First-principles data

LAK on r²SCAN geometries gives an O atom (bonded to 1 In, 1 Ga and 1 Zn at 1.79 to 2.13 Å) in a-InGaZnO4 model prepared by cooling at 270 K/ps (pristine structure from quench run 3) (remark: such values missed their lab check; a learned potential made the glass) a ¹⁷O quadrupolar coupling constant C_Q of 4.54 MHz.